First-principles data

| Crystal | Space group | Functional | Computed E_g [eV] |
|---|---|---|---|
| Rb2KNiF6 | I4/mmm | HSE06 | 2.96 |
| Ba3Y2O5Br2 | I4/mmm | HSE06 | 5.21 |
| tetragonal Ge1 Mg1 Sr1 | P4/nmm | HSE06 | 0.05 |
| Mo2RuSi | Immm | r²SCAN | 0.00 |